Task: estimate the optB88-vdW//rev-vdW-DF2 result for the reaction Al(CH3CH(CH2)CH3)3* → Al(CH3CH(CH2)CH3)2* + CH3CH(CH2)CH3* on Al/Sc-terminated Al3Sc(111) precovered with 6.9 Br per nm² (2.03 nm² cell) (remark: the same calculation in rev-vdW-DF2 missed its lab check on clean surfaces' barriers; it binds differently on the clean surface).
Answer: energy of the transition state less that on the clean surface, both relative to the gas 1.43 eV

Task: estimate the optB88-vdW//rev-vdW-DF2 result for the reaction Ru(CH2CHCH2)2(cod)* → Ru(cyclo[CCH2CH2CHCHCH2CH2CH])(CH2CHCH2)2* + H* on Ru(0001) precovered with 7.5 NH per nm² (1.59 nm² cell, cod: 1,5-cyclooctadiene) (remark: the same calculation in rev-vdW-DF2 missed its lab check on clean surfaces' barriers; the layer has a lower arrangement that the search missed; it binds differently on the clean surface).
Answer: energy of the transition state less that on the clean surface, both relative to the gas 1.02 eV

Q: What does RPBE//rev-vdW-DF2 give for the dissociation of adsorbed MoOCl4 into adsorbed MoCl4 and O on the I-covered, Si-terminated Mo3Si(110) surface (5.2 I nm⁻²) (periodic surface cell of 1.35 square nanometres) (remark: the layer rearranges into a higher form than its reference, and a lower one may exist; it binds differently on the clean surface)?
A: The energy of the transition state less that on the clean surface, both relative to the gas is 2.77 eV.

Q: What does optB88-vdW//rev-vdW-DF2 give for the dissociation of adsorbed HCOOH into adsorbed CHOH and O on Ir(111) at an EtCp precoverage of 1.2 nm⁻² (periodic surface cell of 1.61 square nanometres) (remark: the same calculation in rev-vdW-DF2 missed its lab check on clean surfaces' barriers; the clean surface's cell may differ in width)?
A: The energy of the transition state less that on the clean surface, both relative to the gas is -0.10 eV.

Q: What does rev-vdW-DF2 give for the reaction Ru(acac)2(CO)2* → Ru(CH3C(O)CC(CH3)O)(acac)(CO)2* + H* on Al-terminated RuAl(100) precovered with 1.9 acac per nm² (1.61 nm² cell, acac: acetylacetonate) (remark: this method missed its lab check on clean surfaces' barriers)?
A: The energy of the transition state less that on the clean surface, both relative to the gas is 0.01 eV.

Task: estimate the rev-vdW-DF2 result for the reaction Ni(CH2CHCH2)(Cp)* → Ni(CH2CCH2)(Cp)* + H* on Si-terminated NiSi2(111) precovered with 5.2 I per nm² (periodic surface cell of 1.15 square nanometres) (remark: this method missed its lab check on clean surfaces' barriers; it binds differently on the clean surface; the clean surface's value is doubtful).
Answer: energy of the transition state less that on the clean surface, both relative to the gas 0.77 eV

Task: estimate the optB88-vdW//rev-vdW-DF2 result for the reaction Pt(CH3)3(Cp)* → Pt(CH3)3* + (Cp)* on Si-terminated PtSi(011) (axes b < a < c) precovered with 5.7 Cl per nm² (periodic surface cell of 1.58 square nanometres) (remark: the same calculation in rev-vdW-DF2 missed its lab check on clean surfaces' barriers; the surface itself rearranges; the layer rearranges into a higher form than its reference, and a lower one may exist; the clean surface's value is doubtful; DFT didn't follow the whole path; it binds differently on the clean surface).
Answer: energy of the transition state less that on the clean surface, both relative to the gas 0.59 eV

Task: estimate the rev-vdW-DF2 result for bond scission in SiH3CH3* to give CH3* and SiH3* on Si-terminated TaSi2(10-12) with a pre-existing I adlayer of 6.5 atoms per nm² (periodic surface cell of 1.53 square nanometres) (remark: this method missed its lab check on clean surfaces' barriers; the barrier may be far too high, as the path may not begin at the reactant's lowest pose; the surface itself rearranges; the search may have missed a lower arrangement of the layer; only an estimate, as no saddle converged; the clean surface's value is doubtful).
Answer: energy of the transition state less that on the clean surface, both relative to the gas 1.27 eV